| Crystal | Symmetry | System | Method | Remark | Result |
|---|---|---|---|---|---|
| a-InGaZnO (In:Ga:Zn = 3:1:1) | - | O atom (bonded to 3 In and 1 Ga; 2.90 Å from the defect) at an O vacancy holding one H (charge +1; as H on metal; the missing O was bonded to 3 In; nearest metals In at 2.0 Å, In at 2.1 Å, In at 2.3 Å, Zn at 2.8 Å and Ga at 3.3 Å) | HSE06 on r²SCAN geometries | such values missed their lab check; a learned potential made the glass; includes a lasting rearrangement of the glass | NQCC C_Q for ¹⁷O 3.35 MHz |
| atomic O adsorbate on the Ru(10-10) slab | - | the most weakly bound atom of an adsorbed layer of 10.1 O atoms/nm² (7 per cell), with the others left on the surface, most stable site | rev-vdW-DF2 | - | ν_min(O) (lowest of 3 modes, fixed host) 337 cm⁻¹; second lowest of the three O normal-mode frequencies in a rigid host 407 cm⁻¹; O vib. freq. (fixed host, max. of 3 modes) 543 cm⁻¹ |
| cubic gallium(III) arsenide | - | Ga-site vacancy complexed with S substituting for As, charge -1, spin 1/2, about Cs symmetry, nucleus: As with 4 Ga at 2.45 to 2.50 Å, 4.17 Å from the atom with the most spin, mean of 2 alike | DD-PBE0 on HSE06 geometries | - | ⁷⁵As nuclear quadrupole coupling constant 14.5 MHz; Voronoi spin population of the atom 0.040 electrons |
| the aqueous cleavage of the Ta-O bond of TaO(OH)2-OTaO(OH)2 (a cluster model of Ta2O5) by H3PO4 | - | no further explicit waters, etchant at 1 mol/L, a path on which the metal first binds the new group | r²SCAN-D4/SMD//B3LYP-D4 | this method missed its lab check; includes the metal's uptake of water; the metal may hold too few waters; forms with a further bridge, which can be much lower, were left out | ΔGPC relative to isolated reactants (T = 25 °C) -29.3 kJ mol⁻¹ |
| a-In-Zn-O (cation ratio In:Zn = 2:1) | - | In atom (bonded to 6 O; 3.84 Å from the defect) at an O vacancy (charge +2; the missing O was bonded to 3 In and 1 Zn; nearest metals In at 2.0 Å, Zn at 2.4 Å, In at 2.5 Å, In at 2.6 Å and Zn at 3.2 Å) | r²SCAN | such values missed their lab check, which had only other elements; a learned potential made the glass | quadrupole coupling constant C_Q of ¹¹⁵In 177 MHz; quadrupole asymmetry parameter η 0.21 |
| clean (111) facet of bixbyite-structured In2O3 | - | surface In atom (bonded to 5 O, and to F of the adsorbate; 0.9 Å below the adsorbate-free surface's top heavy atom; one of 2 alike) beside reacted SiF4 (split into F3Si (on O) and F (on In)), coverage 0.56 per nm² | PBEsol ΔSCF on r²SCAN+rVV10 geometries | its lab check passed, but had no case like this; other products may be lower | In 3d5/2 core-level shift with respect to the substrate line 0.28 eV |
| quartz-type germania | - | O-site vacancy complexed with Y substituting for Ge, charge 0, spin 1/2, about C1 symmetry, nucleus: O with 2 Ge at 1.72 to 1.76 Å, 5.28 Å from the atom with the most spin | r²SCAN on HSE06 geometries | this charge is never the stable one | e²qQ/h for ¹⁷O -7.56 MHz; Voronoi spin population of the atom 0.006 electrons |
| unsupported (112) nanosheet comprising 8 cationic layers of t-ZrO2 (P42/nmc) | - | indexed on a 3.6 × 3.6 × 5.2 Å cell, with 1 × (3 O replaced by 2 N) on each face per 37 Å² cell | one-shot HSE06 on r²SCAN+rVV10 orbitals and geometries | not checked against measurements; the bare film is only metastable; it may have no barrier to the lower form; only metastable | reaction energy per 3 O replaced by 2 N in the bare film, consuming NH3 and releasing H2O (negative if favorable) 3.954 eV; ionisation energy minus that of the adsorbate-free film (taken from the bulk valence band edge, mean of both sides) -1.06 eV |
| gaseous MoCp(NH2)2 | - | name: diamido(cyclopentadienyl)molybdenum | binary-encounter-Bethe (BEB) theory on G0W0 levels//ωB97X-D3(BJ) | not checked against measurements; a ground state's spin is unsure | total cross section for ionization by electron impact at 50 eV 24.2 Å²; total cross section for ionization by electron impact at 70 eV 25.1 Å²; total cross section for ionization by electron impact at 100 eV 24.2 Å²; total cross section for ionization by electron impact at 200 eV 19.0 Å²; total cross section for ionization by electron impact at 500 eV 11.1 Å²; total cross section for ionization by electron impact at 1000 eV 6.72 Å² |
| aqueous cleavage of the Ge-O bond of Ge(GeH3)(OH)2-OGeH3 (a cluster model of germanium's native oxide) by H2O2 (keeping its O-O bond) | - | 3 further explicit waters, etchant at 1 mol/L, an alternative to the lowest path found, associative path | ωB97M-V/SMD//B3LYP-D4 | this method missed its lab check | Gibbs energy of activation at 25 °C taken as the largest increase from the reactants or any preceding minimum 85.2 kJ mol⁻¹ |
| H-terminated Ge(100)-(2×1) (one H per dimer atom) | - | etch step (*Ge)2(*GeH)GeCl + HF(g) → (*Ge)2GeClF + *GeH2 (HF breaking the Ge-Ge dimer bond), 1.28 nm² cell | HSE06-D3(BJ)//r²SCAN+rVV10 with a ωB97M-V cluster correction | r2SCAN+rVV10 missed its lab check on barriers | activation energy from the adsorbed state 1.63 eV; transition state energy ETS referenced to the free reactants 1.31 eV; reverse barrier 1.79 eV |
| unsupported (111) nanosheet comprising 6 cationic layers of orthorhombic Pca21-Hf0.5Zr0.5O2 | - | polar axis c, Hf and Zr in alternate planes, with 1 × (OH⁻ added on the positive face and H⁺ added on the negative face), doped with 1 Sr for Hf and 1 O vacancy per 45 Å² cell, dopants in the outermost cation layer at the polarization's negative face | r²SCAN on r²SCAN+rVV10 geometries | not checked against measurements; includes a lasting rearrangement of the host; sensitive to the arrangement of H | change in the vacuum level difference across the slab relative to the undoped slab (positively polarised face minus negatively polarised face) 0.82 eV |
| α-cristobalite SiO2(101) with 4.9 single silanols per nm² | - | reaction Mg-O-H* + Ti(OMe)4 → Mg-O-Ti(OMe)3* + MeOH (next cycle's ligand exchange; following O-H* + MgCp2 → O-Mg(C5H5)* + CpH and then O-Mg(C5H5)* + H2O → O-Mg(OH)* + CpH; the grafted Mg is bonded to two O and one OH of the surface), 1.63 nm² cell | RPBE//r²SCAN+rVV10 | r2SCAN+rVV10 missed its lab check on barriers; the starting surface has a lower form | activation energy from the adsorbed state 0.72 eV; transition state energy ETS referenced to the non-interacting reactants -0.07 eV; reverse barrier from the adsorbed products 0.41 eV; overall Ea (max. rise from any state to a later state, incl. desorption) 0.72 eV |
| the reaction Si2H6* → 2 SiH3* on Ru/Si-terminated CsCl-type RuSi(110) precovered with 2.1 tmm per nm² | - | 0.97 nm² cell, tmm: trimethylenemethane | harmonic transition-state theory on r²SCAN+rVV10//rev-vdW-DF2 | the same calculation in rev-vdW-DF2 missed its lab check on clean surfaces' barriers; an adsorbate has partly split; it may split as it lands | log10 k_fwd (s⁻¹) at 200 °C 3.1; log10 k_fwd (s⁻¹) at 300 °C 4.9; log10 k_fwd (s⁻¹) at 400 °C 6.2 |
| ordered AlSb0.75As0.25 | P-43m | Mn substituting for Al, an ordered alloy | DD-RSH-CAM | - | nearest-neighbour Mn–As distance, charge state 0 2.55 Å; displacement of Mn from the lattice site in charge state 0 0.16 Å; nearest-neighbour Mn–As distance, charge state -1 2.58 Å; displacement of Mn from the lattice site in charge state -1 0.10 Å |
| reduced-density amorphous InGaZnO4 (ρ = 5.24 g cm⁻³) | - | Zn atom (bonded to 4 O; 3.95 Å from the defect) at interstitial H (charge +1; as a hydroxyl; nearest metals Zn at 2.5 Å, Zn at 2.6 Å, Ga at 3.3 Å, Zn at 3.4 Å and In at 3.4 Å) | HSE06 on r²SCAN geometries | such values missed their lab check; a learned potential made the glass; includes a lasting rearrangement of the glass | C_Q(⁶⁷Zn) -23.3 MHz |
| (Zn, W) co-doped layered hexagonal AlN with 12.5% Zn and 4.17% W on the cation sites, layers held flat | - | stress-free, one quasi-random Al40Zn6W2N48 cell | r²SCAN+rVV10 | - | mean Bader charge on Al atoms 2.52 e; mean Bader charge on Zn atoms 1.15 e; mean Bader charge on W atoms 2.54 e; mean Bader charge on N atoms -2.35 e |
| tungsten | Im-3m | Ir randomly substituted for W, 12.0 per 100 lattice sites | GGA-PBEsol | - | ρ_calc 19.9 g/cm3; volumetric strain with respect to the ideal crystal with an equal number of sites (error bar of at least 0.5 percentage points) -0.8 % |
| IrF6 adsorbed on Ir(211) precovered with 5.5 H per nm² | - | 1.09 nm² cell | r²SCAN+rVV10//rev-vdW-DF2 | the same calculation in rev-vdW-DF2 missed its lab check on clean surfaces; an adsorbed state may be short-lived; it binds differently on the clean surface | change in E_ads with respect to the pristine surface (positive = less strongly bound) 0.92 eV |
| a-In-Ga-O (cation ratio In:Ga = 1:5) | - | In atom (bonded to 5 O; to 6 O without the defect; 2.18 Å from the defect) at an O vacancy (charge +2; the missing O was bonded to 1 In and 2 Ga; nearest metals Ga at 1.9 Å, In at 2.2 Å, Ga at 2.3 Å, Ga at 3.2 Å and Ga at 3.3 Å) | LAK on r²SCAN geometries | such values missed their lab check, which had only other elements; a learned potential made the glass | quadrupole coupling constant C_Q of ¹¹⁵In -135 MHz |
| aqueous Si(OH)F2-OSiH3 + H3PO4 reaction (Si–O cleavage, SiO2 cluster model) | - | 2 further explicit waters, etchant at 1 mol/L, associative path | PBE0-D3(BJ)/SMD//B3LYP-D4 | this method missed its lab check; in ωB97M-V/SMD it lies below a neighboring minimum, so is no barrier from that side | Gibbs free energy of the second transition state (H transfer) relative to the separated reactants at 25 °C 42.7 kJ mol⁻¹; ΔG(separated reactants → Si-O cleavage TS3) at 25 °C 44.4 kJ mol⁻¹ |
| reaction MoCl5(g) + 13/3 SiH3Cl(g) → MoSi2(s) + 7/3 SiCl4(g) + 13/2 H2(g), per MoCl5 consumed | - | - | ωB97M-V with measured sublimation enthalpies and rev-vdW-DF2's formation energy of the solid | this method missed its lab check | ΔH_rxn(298 K) -7.03 eV |
| RuTi | Pm-3m | Nb migration by the vacancy mechanism, on Ru's site, paired with a vacancy of Ru, rich limits set by the pure elements or spontaneous vacancies, ignoring other compounds | r²SCAN | this method missed its lab check; a structure wasn't relaxed in its final electronic state; an upper bound; diffusion in real samples may be far faster | diffusion activation energy at the equilibrium vacancy concentration under Ru-rich conditions 7.05 eV; diffusion activation energy at the equilibrium vacancy concentration under Ti-rich conditions 5.35 eV |
| cadmium telluride | F-43m | in shear on (110) along [001], other stresses relaxed | r²SCAN | - | normal strain εn across the shear plane at γ = 21% 1.0 %; normal strain εn across the shear plane at γ = 24.5% 3.0 %; normal strain εn across the shear plane at γ = 25.4% 4.3 % |
| rhombohedral LaAlO3 | R-3c | interstitial Zn, with the pure elements as reservoirs | r²SCAN with HSE06 band edges | a lower state may be missing; not checked against measurements | ΔHf (EF = E_VBM + Eg/2) 5.62 eV; most stable charge state with the Fermi level at midgap 2 e |
| CH3 adsorbed on Al-terminated Al3Ti(110) with 17.1 × 10¹⁴ atoms/cm² of predeposited Al | - | 1.4 nm² cell | RPBE//rev-vdW-DF2 | the same calculation in rev-vdW-DF2 missed its lab check on clean surfaces | E_ads (negative if bound) -1.66 eV; change in E_ads with respect to the pristine surface (positive = less strongly bound) -0.05 eV |
| CH3CH2OH* → CH3CHOH* + H* step on rhodium(111) carrying 2.5 preadsorbed N,N'-dimethylacetamidinate (Me-amd) ligands per nm² | - | 1.57 nm² cell, Me-amd: N,N'-dimethylacetamidinate | harmonic transition-state theory on RPBE//rev-vdW-DF2 | - | log10 of the backward rate constant in site⁻¹ s⁻¹ at 300 °C and unit coverages 8.2 |
| a-InGaZnO (In:Ga:Zn = 5:1:6) | - | O atom (bonded to 4 Zn; 2.90 Å from the defect) at an O vacancy with one H 2.1 Å away (charge -1; as H on metal; the missing O was bonded to 2 In and 2 Zn; the metals nearest to the vacant site are In at 1.4 Å, Zn at 2.2 Å, Zn at 2.6 Å, Zn at 2.7 Å and In at 2.7 Å) | LAK on r²SCAN geometries | such values missed their lab check; a learned potential made the glass; the structure isn't a minimum in HSE06; it may ionize in a larger cell; metals trap two of the electrons, and in HSE06 such forms are almost never as stable as charge +1 | NQCC C_Q for ¹⁷O 3.27 MHz |
| tetragonal STO | - | Pt substituting for Ti, charge -1, spin 1/2, about C1 symmetry, nucleus: O with 1 Ti at 1.79 Å, 1 Pt at 2.17 Å and 3 Sr at 2.54 to 2.77 Å, 2.17 Å from the atom with the most spin | HSE | some of the distortion may be the host's own | smallest-magnitude principal value of the ¹⁷O hyperfine tensor -118 MHz; ¹⁷O HFC principal value Aii (second largest in magnitude) -118 MHz; largest-magnitude principal value of the ¹⁷O hyperfine tensor -167 MHz; core-polarization contribution to the ¹⁷O isotropic hyperfine coupling constant 12.4 MHz |
| the reaction SiH3Cl* → SiH2Cl* + H* on Ni-terminated δ-Ni2Si(100) (axes b < a < c) precovered with 5.7 Cl per nm² | - | 1.05 nm² cell | harmonic transition-state theory on optB88-vdW//rev-vdW-DF2 | the same calculation in rev-vdW-DF2 missed its lab check on clean surfaces' barriers; the barrier may be too high, as the path starts above the reactants' lowest state | log10 of the backward rate constant in site⁻¹ s⁻¹ at 300 °C and unit coverages 7.5; log10 of the reactive sticking probability at 300 °C, assuming no blocking by the layer 0.0 |
| zinc-blende Si0.5Ge0.5 | - | interstitial Cr atom, an ordered alloy, charge +1, spin 5/2, about Td symmetry, nucleus: Ge with 4 Si at 2.40 to 2.46 Å and 1 Cr at 2.82 Å, 2.82 Å from the atom with the most spin, mean of 6 alike | HSE | - | Voronoi spin population of the atom 0.047 electrons; Ns↑ − Ns↓ in the atom's PAW sphere 0.001 electrons; local p-channel spin population (PAW-sphere projection) 0.010 electrons; atomic d spin population ρd (PAW sphere) 0.004 electrons |
| the aqueous oxidation of the Al-P bond of Al(OH)2(H2O)-PH2 (a cluster model of AlP) by Br2 | - | 3 further explicit waters, etchant at 1 mol/L, multistep oxidation | LC-ωPBE-D3(BJ)/SMD//B3LYP-D4 | this method missed its lab check; rough, as its top isn't a saddle; the metal has fewer neighbors than in many solids, so may react far more easily than its film; the metal may hold too few waters; ωB97M-V's barriers on metals are below measured ones | Gibbs energy of activation at 25 °C taken as the largest increase from the reactants or any preceding minimum 1.7 kJ mol⁻¹; lg(k/s⁻¹) per bond from Eyring theory at 25 °C and c(etchant) = 1 mol/L 12.5 |